{"formula": "SiGeO₄", "sg": "Pmma", "case": "2:2 superlattice", "xc": "PBEsol", "volume [Å3/atom]": 18.9}
{"formula": "MoSeTe", "case": "two-dimensional crystal, untwisted bilayer, Se facing a hollow of the other layer", "xc": "PBEsol", "remark": "doubtful", "ionization potential (IP) [eV]": 4.22}
{"formula": "WSTe", "case": "two-dimensional crystal, 2L, parallel, top-layer S over bottom-layer W", "xc": "HSE06@PBE", "calculated minimum vertical band gap [eV]": 1.194}
{"formula": "Zr₂TaNbN₄", "sg": "Cm", "case": "1:1 superlattice", "xc": "TPSS", "remark": "doubtful: it includes the strain energy of another functional's geometry", "enthalpy of formation [eV per atom]": -1.45}
{"formula": "CoNiGe₄", "sg": "P4/mmm", "xc": "PET-OMat-S (machine-learned potential)", "C44 [GPa]": 32.18, "highest Γ-point phonon frequency of the simulation cell [cm⁻¹]": 244.9}
{"formula": "IrNi3", "sg": "R-3m", "xc": "PBE", "magnetic moment per atom [Bohr magnetons per atom]": 0.59}
{"formula": "Sn₂SSe", "sg": "P4/mmm", "xc": "SevenNet-l3i5 (machine-learned potential)", "volume [Å3/atom]": 26.3}
{"formula": "CdCl₂", "case": "two-dimensional crystal, 180°-twisted bilayer, Cl-on-Cl stacking", "xc": "LDA", "adhesion energy between the two layers [J/m2]": 0.052}
{"formula": "Bi₂Se₂Te", "case": "two-dimensional crystal, 180°-twisted bilayer, Se-on-Te stacking", "xc": "r²SCAN+D3(BJ)", "adhesion energy between the two layers [J/m2]": 0.309}
{"formula": "Pd₂SiGe", "sg": "P2₁/c", "case": "2:2 superlattice", "xc": "r²SCAN+rVV10", "electronic DOS in a window of about ±0.4 eV centered on the Fermi energy [states/eV per atom]": 0.297}
{"formula": "TiNiCo₂Si₂", "sg": "P2₁/c", "case": "2:2 superlattice", "xc": "PBEsol", "enthalpy of formation [eV per atom]": -0.65}
{"formula": "Ta₃Ti", "sg": "Cmmm", "xc": "LDA", "volume [Å3/atom]": 16.8}
{"formula": "InGaPSb", "sg": "P3m1", "xc": "PET-MAD-S 1.6 (machine-learned potential)", "enthalpy of formation [eV per atom]": -0.23}
{"formula": "SrPbPI", "case": "sheet", "xc": "rev-vdW-DF2", "lattice parameter a [Å]": 4.276, "avg. NN distance r_NN [Å]": 2.993, "thickness d from the bottommost to the topmost atom [Å]": 5.301}
{"formula": "CaMgAsI", "sg": "Pmm2", "xc": "HSE06@PBE", "calculated VBM–CBM gap [eV]": 1.79}
{"formula": "BaSrZrSnO₆", "sg": "Pmm2", "case": "2:2 superlattice", "xc": "PBE", "average bond length from Sn to its 6 closest atoms [Å]": 2.083}
{"formula": "CsKSn2P2", "sg": "P3m1", "case": "1 + 1 superlattice", "xc": "PBEsol", "enthalpy of formation [eV per atom]": -0.36}
{"formula": "SnS₂", "case": "two-dimensional crystal, 2L, parallel, top-layer S over bottom-layer Sn", "xc": "LDA", "adhesion energy between the two layers [J/m2]": 0.147}
{"formula": "CdAg", "sg": "P6̄m2", "case": "3:3 superlattice", "xc": "PBE", "bulk resistivity × MFP, c direction [10⁻¹⁶ Ω m²]": 11.66}
{"formula": "AlGaP₂", "sg": "P4̄m2", "case": "3:3 superlattice", "xc": "GFN1-xTB (tight binding)", "volume [Å3/atom]": 22.0}
{"formula": "Ni₂PAs", "sg": "P6̄m2", "xc": "PET-OMat-S (machine-learned potential)", "volume [Å3/atom]": 13.4}
{"formula": "HfZrW₂C₂", "sg": "P3m1", "case": "1:1 superlattice", "xc": "r2SCAN", "remark": "doubtful: it includes the strain energy of another functional's geometry", "enthalpy of formation [eV per atom]": -0.45}
{"formula": "SnMoNi₆", "sg": "P2₁/m", "case": "2:2 superlattice", "xc": "PBE", "electronic DOS in a window of about ±0.4 eV centered on the Fermi energy [states/eV per atom]": 0.800}
{"formula": "AlGaAsSb", "sg": "Pm", "case": "2:2 superlattice", "xc": "PBE", "average bond length from Ga to its 4 closest atoms [Å]": 2.597, "average bond length from Al to its 4 closest atoms [Å]": 2.595}
{"formula": "Ag₅CuInSn", "sg": "Pm", "case": "2:2 superlattice", "xc": "PBE", "enthalpy of formation [eV per atom]": 0.00}
{"formula": "Ti4AlGaC2", "sg": "P-6m2", "case": "1 + 1 superlattice", "xc": "SCAN", "calculated VBM–CBM gap [eV]": 0.00}
{"formula": "Ti₂Te₂P", "case": "two-dimensional crystal", "xc": "LDA", "remark": "doubtful: it includes the strain energy of another functional's geometry", "enthalpy of formation [eV per atom]": -0.93}
{"formula": "Nb₆InPt", "sg": "P4̄m2", "case": "2:2 superlattice", "xc": "r2SCAN", "calculated VBM–CBM gap [eV]": 0.00}
{"formula": "BiSbTe₃", "case": "two-dimensional crystal, 2L, θ = 180°, Te aligned over a deeper Te atom", "xc": "HSE06", "calculated minimum vertical band gap [eV]": 0.821}
{"formula": "Cd2SiGeN4", "sg": "P3m1", "case": "1 + 1 superlattice", "xc": "PET-MAD-S 1.6 (machine-learned potential)", "C44 [GPa]": 45.59}
{"formula": "MnNi₃Zn₄", "sg": "P4/mmm", "xc": "WC", "magnetic moment per atom [Bohr magnetons per atom]": 0.35}
{"formula": "FeBr₂", "case": "two-dimensional crystal, two stacked monolayers, same orientation, bromine above deeper-lying bromine", "xc": "HSE06", "remark": "doubtful: the run may have ended in a false, metastable or unconverged electronic or spin state", "calculated VBM–CBM gap [eV]": 0.00}